Q: What does HSE06 give for a Hᵢ-Hf_Si pair in low quartz (silica) (charge 0, spin 1/2, about C1 symmetry, nucleus: O with 1 Si at 1.60 Å and 1 Hf at 1.93 Å, 2.43 Å from the atom with the most spin) (remark: this charge is never the stable one)?
A: The isotropic hyperfine parameter a for ¹⁷O is -9.58 MHz, the A_dip(¹⁷O) (A∥ = A_iso + 2A_dip) is -6.98 MHz, the CQ(¹⁷O) is -2.82 MHz, the EFG asymmetry (Vxx − Vyy)/Vzz is 0.22, the site spin magnetisation (Voronoi-cell integration) is 0.036 electrons and the s-projected spin magnetization within the atom's PAW sphere is 0.001 electrons.

Task: estimate the PBEsol on HSE06 geometries result for the Moᵢ defect in monoclinic hafnium oxide [P2₁/c, #14] (charge +3, spin 1/2, about C1 symmetry, nucleus: O with 1 Mo at 2.03 Å and 3 Hf at 2.14 to 2.22 Å, 2.03 Å from the atom with the most spin).
Answer: isotropic hyperfine parameter a for ¹⁷O -0.14 MHz, A_dip(¹⁷O) (A∥ = A_iso + 2A_dip) -5.33 MHz, CQ(¹⁷O) -2.29 MHz and site spin magnetisation (Voronoi-cell integration) 0.040 electrons